{"compound": "Si(100)-(2×1) surface with every surface dimer terminated by one H per atom", "system": "etch step Cl(g) → Cl (on its neighbour Si), with the surface's Si-Si parted (the first reaction of Cl• near the Si-Si back bond of (*Si)2(*SiH)SiCl), cell area 1.18 nm²", "method": "rev-vdW-DF2//r²SCAN+rVV10", "remark": "r2SCAN+rVV10 missed its lab check on barriers; a barrierless path may exist; another bond may react more easily; its electronic state is in doubt; semilocal DFT tends to lower or remove radicals' barriers; the etchant has already bound at the start; the path was followed in a higher electronic state; the saddle may be that of another motion", "transition-state energy relative to the initial state of the path [eV]": 0.06}
{"compound": "gaseous BH2(NiPr2)", "system": "name: (diisopropylamino)borane", "method": "r²SCAN-D4//ωB97X-D3(BJ)", "remark": "this method's mean absolute error is over its lab check's limit", "VIE [eV]": 8.84}
{"compound": "alpha-quartz SiO2", "space_group": "P3221", "system": "B on Si's site next to interstitial Li, charge +1, spin 1/2, about C1 symmetry", "method": "r²SCAN on HSE06 geometries", "total boron spin population [electrons]": 0.00, "total lithium spin population [electrons]": 0.00, "total oxygen spin population [electrons]": 1.02, "total silicon spin population [electrons]": -0.01}
{"compound": "cubic N1 Zr1", "space_group": "#225", "system": "[100] compression with full transverse and shear relaxation", "method": "r²SCAN", "remark": "past the first instability in r2SCAN", "strain energy at 14% compressive strain [meV atom⁻¹]": 689.4, "strain energy at 16% compressive strain [meV atom⁻¹]": 983.6, "strain energy at 18% compressive strain [meV atom⁻¹]": 1359.2, "strain energy at 20% compressive strain [meV atom⁻¹]": 1827.6, "strain energy at 22% compressive strain [meV atom⁻¹]": 2391.2, "strain energy at 23% compressive strain [meV atom⁻¹]": 2703.1}
{"compound": "isolated Ag atom adsorbed on graphene at +1.5% biaxial strain", "method": "PBEsol", "remark": "the same calculation in r2SCAN+rVV10 missed its lab check on barriers", "activation energy for adatom hopping along the easiest direction [eV]": 0.010}
{"compound": "monoclinic HfO2", "space_group": "P21/c", "system": "Nb on Hf's site next to S on O's site, charge +1, on the O site with 3 Hf at 2.04 to 2.14 Å, atom: S with 1 Nb at 2.32 Å, 4 Hf at 2.41 to 3.19 Å and 9 O at 2.64 to 2.99 Å, part of the defect", "method": "r²SCAN", "ground-state q_Bader(S) [e]": -1.00}
{"compound": "β-Si₃N₄", "system": "Fe interstitial (Feᵢ), lowest-energy configuration for each charge state", "method": "HSE06", "remark": "the supercell may bias an open shell's anisotropy; not checked against measurements", "slope of defect formation energy vs. (001) biaxial tensile strain, charge state +1, Fermi level at VBM [meV/%]": -37, "dE_f/dε (uniaxial stress ∥ [100], tensile ε > 0, q = +1, EF = E_VBM) [meV/%]": -11}
{"compound": "cubic Ga1 P1", "space_group": "#216", "system": "C_P substitutional defect at a 30° Shockley partial with Ga core, Burgers vector 1/6⟨112⟩, line along ⟨110⟩, glide plane (111), core structure: glide set, with its core atoms paired along the line, one defect per 15.4 Å of line", "method": "HSE06 on r²SCAN geometries", "remark": "the same calculation in r2SCAN missed its lab check in Si; includes the potential of a charged line, which depends on the cell", "binding energy to the dislocation in charge state -1 (positive = attractive) [eV]": 0.09}